Calculated properties

Compound  System  Method  Remark  Thermochemical threshold energy at 0 K [eV]
electron-impact fragmentation of CBr3I gas into the cation CBr2I⁺ and the atomic anion Br⁻  -  CCSD(T)//ωB97X-D3(BJ)  not checked against measurements  6.65
gas-phase ion-pair formation e⁻ + In(OiPr)2 → In(OiPr)⁻ + OiPr⁺ (rearranged) + e⁻  -  r²SCAN-D4//ωB97X-D3(BJ)  not checked against measurements  6.69
gas-phase dissociative electron attachment e⁻ + Sb(vinyl)Cl2 → Sb(vinyl)Cl⁻ + Cl  -  ωB97M-V//ωB97X-D3(BJ)  not checked against measurements  1.75
SnI⁺ + Cl + 2e⁻ channel in electron ionization of gaseous SnClI  -  ωB97M-V//ωB97X-D3(BJ)  not checked against measurements  10.84
dissociative electron attachment to gas-phase LaCl2 yielding Cl⁻ and LaCl  -  ωB97M-V//ωB97X-D3(BJ)  not checked against measurements; a ground state's spin is unsure; spin-contaminated  1.60
gas-phase dissociative electron attachment e⁻ + AlMe2(CH2tBu) → AlMe2 + CH2tBu⁻  -  ωB97M-V//ωB97X-D3(BJ)  not checked against measurements  3.37
gas-phase EI fragmentation pathway ScCl2Br + e⁻ → ScClBr + Cl⁺ + 2e⁻  -  r²SCAN-D4//ωB97X-D3(BJ)  not checked against measurements  18.28
the gas-phase dissociative ionization e⁻ + BI → B + I⁺ + 2 e⁻  -  B2GP-PLYP-D3(BJ)//ωB97X-D3(BJ)  not checked against measurements  13.58
the gas-phase ion-pair formation e⁻ + ZnCl(NEtMe) → ZnCl⁻ + NEtMe⁺ (rearranged) + e⁻  -  CCSD(T)//ωB97X-D3(BJ)  not checked against measurements  6.23
the gas-phase dissociative electron attachment e⁻ + MnMe(CO) → Mn(CO) + CH3⁻  -  B2GP-PLYP-D3(BJ)//ωB97X-D3(BJ)  not checked against measurements; spin-contaminated; a structure keeps a stray imaginary mode; a ligand is only loosely held, with no true bond  1.75
gas-phase dissociative ionization e⁻ + Mo(NtBu)2(NH2) → Mo(NtBu)(NH2) + NtBu⁺ (rearranged) + 2 e⁻  -  B2GP-PLYP-D3(BJ)//ωB97X-D3(BJ)  not checked against measurements  11.22
dissociative electron attachment to gas-phase SbH2(NCO) yielding H⁻ and SbH(NCO)  -  ωB97M-V//ωB97X-D3(BJ)  not checked against measurements  1.92
gas-phase ion-pair formation e⁻ + CoCp(CO)2 → Co(CO)2⁺ + Cp⁻ + e⁻  -  CCSD(T)//ωB97X-D3(BJ)  not checked against measurements; some of this molecule's thresholds have a large triples correction  9.50
gas-phase ion-pair formation e⁻ + MoCl5(SMe2) → MoCl4(SMe2)⁺ + Cl⁻ + e⁻  -  PBE0-D3(BJ)//ωB97X-D3(BJ)  not checked against measurements  6.36
dissociative electron capture by gaseous CHF2Br to give CHF2⁻ and atomic bromine  -  PBE0-D3(BJ)//ωB97X-D3(BJ)  not checked against measurements  2.43
the gas-phase dissociative electron attachment e⁻ + ScH(vinyl)2 → Sc(vinyl)2⁻ (rearranged) + H  -  r²SCAN-D4//ωB97X-D3(BJ)  not checked against measurements  2.63
gas-phase ion-pair formation e⁻ + InMe(OH2) → In(OH2)⁺ + CH3⁻ + e⁻  -  ωB97M-V//ωB97X-D3(BJ)  not checked against measurements  7.30
the gas-phase dissociative electron attachment e⁻ + CF3COOH → CF3CO2 + H⁻  parent molecule: trifluoroacetic acid  CCSD(T)//ωB97X-D3(BJ)  not checked against measurements  4.10
gas-phase dissociative electron attachment e⁻ + HfCl(NMe2)3 → Hf(NMe2)3 + Cl⁻  -  B2GP-PLYP-D3(BJ)//ωB97X-D3(BJ)  not checked against measurements  2.21
gas-phase ion-pair formation e⁻ + PhNMe2 → C7H8N⁺ (SMILES C[N]c1ccccc1) + CH3⁻ + e⁻  parent molecule: N,N-dimethylaniline  B2GP-PLYP-D3(BJ)//ωB97X-D3(BJ)  not checked against measurements  10.52
the gas-phase dissociative ionization e⁻ + HCOOMe → CH2OCHO⁺ + H + 2 e⁻  parent molecule: methyl formate  ωB97M-V//ωB97X-D3(BJ)  -  11.96
gas-phase dissociative attachment (e + TeCl(NCO) → NCO + TeCl⁻)  -  ωB97M-V//ωB97X-D3(BJ)  not checked against measurements  0.13
gas-phase dissociative ionization e⁻ + benzotriazole → C6H4N3⁺ (SMILES c1ccc2c(c1)[N]N=N2) + H + 2 e⁻  -  ωB97M-V//ωB97X-D3(BJ)  a ground state's spin is unsure  13.54
In(NH2)2⁺ + F + 2e⁻ channel in electron ionization of gaseous InF(NH2)2  -  CCSD(T)//ωB97X-D3(BJ)  not checked against measurements  11.64
gas-phase ion-pair formation e⁻ + GeCl3(OSiMe3) → GeCl3⁻ + OSiMe3⁺ (rearranged) + e⁻  -  ωB97M-V//ωB97X-D3(BJ)  not checked against measurements  6.47
the gas-phase dissociative ionization e⁻ + NiCl(OH) → NiCl + OH⁺ + 2 e⁻  -  ωB97M-V//ωB97X-D3(BJ)  not checked against measurements; an electronic state is unsure  16.61
electron-impact fragmentation of WF2Cl3 gas into the cation WFCl3⁺ and the atomic anion F⁻  -  ωB97M-V//ωB97X-D3(BJ)  not checked against measurements  9.50
the gas-phase ion-pair formation e⁻ + InCl2(NSi2H6) → InCl2⁻ + NSi2H6⁺ (rearranged) + e⁻  -  CCSD(T)//ωB97X-D3(BJ)  not checked against measurements  5.76
dissociative electron ionisation of isolated La(OH)2 (products: La(OH), OH⁺, 2 e⁻)  -  ωB97M-V//ωB97X-D3(BJ)  not checked against measurements  18.10
the gas-phase dissociative electron attachment e⁻ + La(vinyl)Cl2 → LaCl2 + C2H3⁻  -  PBE0-D3(BJ)//ωB97X-D3(BJ)  not checked against measurements  2.80
gas-phase dissociative ionization e⁻ + GaH(OMe) → Ga(OMe) + H⁺ + 2 e⁻  -  ωB97M-V//ωB97X-D3(BJ)  not checked against measurements  14.44
electron-impact fragmentation of BH2I gas into the cation BHI⁺ and the atomic anion H⁻  -  CCSD(T)//ωB97X-D3(BJ)  not checked against measurements  10.92